First-principles data

Within r²SCAN with a full core hole, an O atom (neighbours Ga at 1.86 Å (which has 5 O), Ga at 1.89 Å (4 O), Ga at 1.91 Å (5 O); 2.31 Å from the defect) at an O vacancy (charge +2; the missing O was bonded to 4 Ga; nearest metals Ga at 1.9 Å, Ga at 2.1 Å, Ga at 2.4 Å, Ga at 2.6 Å and Ga at 3.1 Å) in non-crystalline Ga2O3 (remark: such values missed their lab check; a learned potential made the glass) is found to have an O K-edge absorption onset shift relative to the same atom without the defect of 0.39 eV and a ΔE_centroid (O K-edge XAS, relative to the same atom without the defect) of 0.32 eV. Within LAK with a full core hole on r²SCAN geometries, an O atom (neighbours Zn at 1.84 Å (which has 3 O), Zn at 1.92 Å (4 O), Zn at 2.01 Å (4 O), Zn at 2.12 Å (5 O); 2.83 Å from the defect) at an O vacancy (charge +2; the missing O was bonded to 2 In and 1 Zn; nearest metals In at 2.3 Å, Zn at 2.3 Å, In at 2.7 Å, Zn at 2.8 Å and Zn at 2.9 Å) in indium zinc oxide (amorphous, 1 In per 3 Zn) (remark: such values missed their lab check; a learned potential made the glass) is found to have an O K-edge absorption onset shift relative to the same atom without the defect of -0.66 eV and a ΔE_centroid (O K-edge XAS, relative to the same atom without the defect) of -0.26 eV. An O atom (neighbours Ga at 1.90 Å (which has 4 O), In at 2.09 Å (5 O), In at 2.29 Å (6 O), In at 2.29 Å (4 O); 2.69 Å from the defect) at an O vacancy (charge 0; the missing O was bonded to 3 In; nearest metals In at 2.0 Å, In at 2.1 Å, In at 2.3 Å, In at 2.9 Å and Zn at 3.2 Å) in amorphous InGaZnO_x (In/Ga/Zn molar ratio 10/1/1) was studied in LAK with a full core hole on r²SCAN geometries (remark: such values missed their lab check; a learned potential made the glass; it may ionize in a larger cell), where its O K-edge absorption onset shift relative to the same atom without the defect equals -0.75 eV and its ΔE_centroid (O K-edge XAS, relative to the same atom without the defect) equals -0.24 eV. An O atom (neighbours Ga at 1.87 Å (which has 4 O), Ga at 1.91 Å (5 O), Zn at 2.15 Å (4 O), Zn at 2.24 Å (3 O); 3.17 Å from the defect) at an O vacancy (charge 0; the missing O was bonded to 1 Ga and 3 Zn; nearest metals Ga at 1.6 Å, Zn at 1.8 Å, Zn at 1.8 Å, Zn at 3.1 Å and Ga at 3.4 Å) in amorphous InGaZnO4 (cooled at 3 K/ps) was studied in r²SCAN with half a core hole (remark: such values missed their lab check; a learned potential made the glass), where its O K-edge absorption onset shift relative to the same atom without the defect equals -0.36 eV and its ΔE_centroid (O K-edge XAS, relative to the same atom without the defect) equals -0.08 eV. An O atom (of a hydroxyl; neighbours Zn at 2.07 Å (which has 4 O), In at 2.12 Å (5 O); H at 0.981 Å; 0.98 Å from the defect) at interstitial H (charge +1; as a hydroxyl; nearest metals Zn at 2.4 Å, In at 2.7 Å, In at 2.7 Å, In at 2.7 Å and Ga at 3.4 Å) in amorphous In-Ga-Zn oxide (In:Ga:Zn = 3:1:2) was studied in r²SCAN with a full core hole (remark: such values missed their lab check; a learned potential made the glass), where its O K-edge absorption onset shift relative to the same atom without the defect equals 2.27 eV and its ΔE_centroid (O K-edge XAS, relative to the same atom without the defect) equals 1.15 eV. Within LAK with a full core hole on r²SCAN geometries, an O atom (of a hydroxyl; neighbours Zn at 1.94 Å (which has 4 O), In at 2.06 Å (5 O); H at 0.979 Å; 0.98 Å from the defect) at interstitial H (charge +1; as a hydroxyl; nearest metals Zn at 2.5 Å, Zn at 2.5 Å, Zn at 2.5 Å, In at 2.6 Å and In at 2.7 Å) in amorphous InGaZnO_x (In/Ga/Zn molar ratio 2/1/2) (remark: such values missed their lab check; a learned potential made the glass; the structure isn't a minimum in HSE06) is found to have an O K-edge absorption onset shift relative to the same atom without the defect of 1.31 eV and a ΔE_centroid (O K-edge XAS, relative to the same atom without the defect) of 1.10 eV. Within r²SCAN with a full core hole, an O atom (neighbours Ga at 1.88 Å (which has 4 O), Ga at 1.94 Å (4 O), In at 2.16 Å (5 O), Zn at 2.29 Å (4 O); 2.33 Å from the defect) at an O vacancy (charge +2; the missing O was bonded to 2 Ga and 1 Zn; nearest metals Zn at 2.2 Å, Ga at 2.3 Å, Ga at 2.3 Å, Ga at 3.0 Å and Ga at 3.2 Å) in amorphous InGaZnO_x (In/Ga/Zn molar ratio 1/2/1) (remark: such values missed their lab check; a learned potential made the glass) is found to have an O K-edge absorption onset shift relative to the same atom without the defect of -0.07 eV and a ΔE_centroid (O K-edge XAS, relative to the same atom without the defect) of -0.46 eV. An O atom (of a hydroxyl; neighbours Zn at 2.00 Å (which has 4 O), Zn at 2.06 Å (4 O), In at 2.26 Å (5 O); H at 1.000 Å; 1.0 Å from the defect) at interstitial H (charge +1; as a hydroxyl; nearest metals Zn at 2.5 Å, In at 2.5 Å, Ga at 2.5 Å, Zn at 2.6 Å and In at 2.7 Å) in amorphous InGaZnO_x (In/Ga/Zn molar ratio 1/3/2) was studied in r²SCAN with a full core hole (remark: such values missed their lab check; a learned potential made the glass), where its O K-edge absorption onset shift relative to the same atom without the defect equals 2.09 eV and its ΔE_centroid (O K-edge XAS, relative to the same atom without the defect) equals 1.24 eV. An O atom (neighbours Zn at 1.95 Å (which has 4 O), Zn at 2.01 Å (4 O), In at 2.04 Å (4 O), Zn at 2.34 Å (5 O); 3.06 Å from the defect) at an O vacancy (charge 0; the missing O was bonded to 3 In and 1 Zn; nearest metals Zn at 1.7 Å, In at 2.1 Å, In at 2.1 Å, In at 2.6 Å and In at 3.5 Å) in amorphous InGaZnO_x (In/Ga/Zn molar ratio 2/1/1) was studied in r²SCAN with a full core hole (remark: such values missed their lab check; a learned potential made the glass), where its O K-edge absorption onset shift relative to the same atom without the defect equals -0.08 eV and its ΔE_centroid (O K-edge XAS, relative to the same atom without the defect) equals 0.11 eV. Within r²SCAN with half a core hole, an O atom (neighbours Ga at 1.91 Å (which has 5 O), In at 2.09 Å (5 O), In at 2.35 Å (6 O), In at 2.40 Å (6 O); 2.88 Å from the defect) at an O vacancy (charge +2; the missing O was bonded to 2 In and 1 Ga; nearest metals In at 2.1 Å, Ga at 2.4 Å, In at 2.8 Å, In at 3.1 Å and In at 3.5 Å) in indium gallium oxide (amorphous, 3 In per 1 Ga) (remark: such values missed their lab check; a learned potential made the glass; includes a lasting rearrangement of the glass) is found to have an O K-edge absorption onset shift relative to the same atom without the defect of 0.02 eV and a ΔE_centroid (O K-edge XAS, relative to the same atom without the defect) of -0.45 eV. Within r²SCAN with half a core hole, an O atom (of a hydroxyl; neighbours In at 2.14 Å (which has 4 O), In at 2.25 Å (6 O), In at 2.40 Å (6 O); H at 0.990 Å; 0.99 Å from the defect) at interstitial H (charge +1; as a hydroxyl; nearest metals In at 2.6 Å, In at 2.7 Å, In at 2.8 Å, Ga at 2.8 Å and In at 3.0 Å) in amorphous In-Ga-Zn oxide (In:Ga:Zn = 3:1:1) (remark: such values missed their lab check; a learned potential made the glass) is found to have an O K-edge absorption onset shift relative to the same atom without the defect of 2.04 eV and a ΔE_centroid (O K-edge XAS, relative to the same atom without the defect) of 1.46 eV. An O atom (neighbours Ga at 1.84 Å (which has 4 O), Ga at 2.01 Å (5 O), In at 2.08 Å (6 O); 2.77 Å from the defect) at an O vacancy (charge +2; the missing O was bonded to 2 In and 1 Ga; nearest metals In at 2.1 Å, In at 2.4 Å, Ga at 2.6 Å, Ga at 3.6 Å and In at 3.7 Å) in indium gallium oxide (amorphous, 1 In per 1 Ga) was studied in r²SCAN with half a core hole (remark: such values missed their lab check; a learned potential made the glass; includes a lasting rearrangement of the glass), where its O K-edge absorption onset shift relative to the same atom without the defect equals -0.65 eV and its ΔE_centroid (O K-edge XAS, relative to the same atom without the defect) equals -0.18 eV. An O atom (neighbours In at 2.09 Å (which has 4 O), In at 2.15 Å (5 O), In at 2.21 Å (5 O), In at 2.44 Å (6 O); 1.77 Å from the defect) at an O vacancy (charge +2; the missing O was bonded to 4 In; nearest metals In at 1.7 Å, In at 2.1 Å, In at 2.3 Å, In at 2.5 Å and Zn at 3.2 Å) in amorphous In-Ga-Zn oxide (In:Ga:Zn = 5:1:6) was studied in r²SCAN with a full core hole (remark: such values missed their lab check; a learned potential made the glass; includes a lasting rearrangement of the glass), where its O K-edge absorption onset shift relative to the same atom without the defect equals -0.10 eV and its ΔE_centroid (O K-edge XAS, relative to the same atom without the defect) equals -0.13 eV. Within r²SCAN with half a core hole, an O atom (neighbours Zn at 1.96 Å (which has 4 O), In at 2.12 Å (5 O), In at 2.13 Å (5 O), In at 2.23 Å (5 O); 3.53 Å from the defect) at an O vacancy (charge +2; the missing O was bonded to 4 In; nearest metals In at 1.8 Å, In at 2.3 Å, In at 2.7 Å, In at 2.7 Å and In at 3.4 Å) in indium zinc oxide (amorphous, 1 In per 1 Zn) (remark: such values missed their lab check; a learned potential made the glass; the structure isn't a minimum in HSE06; includes a lasting rearrangement of the glass) is found to have an O K-edge absorption onset shift relative to the same atom without the defect of 0.25 eV and a ΔE_centroid (O K-edge XAS, relative to the same atom without the defect) of 0.27 eV. An O atom (neighbours In at 2.07 Å (which has 4 O), In at 2.13 Å (4 O), In at 2.26 Å (5 O), In at 2.29 Å (5 O); 3.95 Å from the defect) at an O vacancy (charge +2; the missing O was bonded to 4 In; nearest metals In at 2.2 Å, In at 2.3 Å, In at 2.3 Å, In at 2.7 Å and In at 3.6 Å) in non-crystalline In2O3 was studied in r²SCAN with a full core hole (remark: such values missed their lab check; a learned potential made the glass; includes a lasting rearrangement of the glass), where its O K-edge absorption onset shift relative to the same atom without the defect equals 0.05 eV and its ΔE_centroid (O K-edge XAS, relative to the same atom without the defect) equals -0.20 eV. Within r²SCAN with half a core hole, an O atom (neighbours Zn at 2.00 Å (which has 4 O), In at 2.09 Å (5 O), In at 2.20 Å (5 O), In at 2.45 Å (6 O); 2.23 Å from the defect) at an O vacancy (charge +2; the missing O was bonded to 2 In, 1 Ga and 1 Zn; nearest metals Zn at 2.0 Å, In at 2.3 Å, In at 2.4 Å, Ga at 2.5 Å and Ga at 2.7 Å) in amorphous InGaZnO_x (In/Ga/Zn molar ratio 4/2/3) (remark: such values missed their lab check; a learned potential made the glass) is found to have an O K-edge absorption onset shift relative to the same atom without the defect of -0.11 eV and a ΔE_centroid (O K-edge XAS, relative to the same atom without the defect) of -0.24 eV. An O atom (of a hydroxyl; neighbours Zn at 1.96 Å (which has 4 O), In at 2.13 Å (5 O); H at 0.979 Å; 0.98 Å from the defect) at interstitial H (charge +1; as a hydroxyl; nearest metals Zn at 2.3 Å, In at 2.5 Å, Zn at 2.6 Å, In at 2.7 Å and Zn at 3.2 Å) in amorphous InGaZnO_x (In/Ga/Zn molar ratio 1/1/2) was studied in r²SCAN with half a core hole (remark: such values missed their lab check; a learned potential made the glass), where its O K-edge absorption onset shift relative to the same atom without the defect equals 2.22 eV and its ΔE_centroid (O K-edge XAS, relative to the same atom without the defect) equals 1.71 eV. Within r²SCAN with a full core hole, an O atom (neighbours Ga at 1.90 Å (which has 6 O), Zn at 1.96 Å (5 O), In at 2.02 Å (5 O); 3.18 Å from the defect) at an O vacancy (charge +2; the missing O was bonded to 3 In and 1 Zn; nearest metals In at 2.4 Å, In at 2.6 Å, Zn at 2.6 Å, In at 2.7 Å and In at 3.3 Å) in amorphous InGaZnO_x (In/Ga/Zn molar ratio 4/1/1) (remark: such values missed their lab check; a learned potential made the glass) is found to have an O K-edge absorption onset shift relative to the same atom without the defect of -0.70 eV and a ΔE_centroid (O K-edge XAS, relative to the same atom without the defect) of 0.75 eV. An O atom (of a hydroxyl; neighbours Zn at 2.25 Å (which has 5 O), In at 2.33 Å (6 O), In at 2.48 Å (5 O); H at 0.969 Å; 0.97 Å from the defect) at interstitial H (charge +1; as a hydroxyl; nearest metals Zn at 2.6 Å, In at 2.8 Å, Zn at 2.8 Å, In at 2.9 Å and Ga at 3.0 Å) in amorphous InGaZnO_x (In/Ga/Zn molar ratio 5/1/3) was studied in LAK with a full core hole on r²SCAN geometries (remark: such values missed their lab check; a learned potential made the glass; includes a lasting rearrangement of the glass), where its O K-edge absorption onset shift relative to the same atom without the defect equals 1.97 eV and its ΔE_centroid (O K-edge XAS, relative to the same atom without the defect) equals 0.71 eV. An O atom (neighbours Ga at 1.82 Å (which has 4 O), Ga at 1.84 Å (4 O), Zn at 2.12 Å (4 O); 2.24 Å from the defect) at an O vacancy (charge +2; the missing O was bonded to 1 Ga and 3 Zn; nearest metals Zn at 1.9 Å, Zn at 2.4 Å, Ga at 2.8 Å, Zn at 3.0 Å and Zn at 3.1 Å) in amorphous InGaZnO_x (In/Ga/Zn molar ratio 1/3/6) was studied in r²SCAN with half a core hole (remark: such values missed their lab check; a learned potential made the glass), where its O K-edge absorption onset shift relative to the same atom without the defect equals -0.32 eV and its ΔE_centroid (O K-edge XAS, relative to the same atom without the defect) equals -0.49 eV.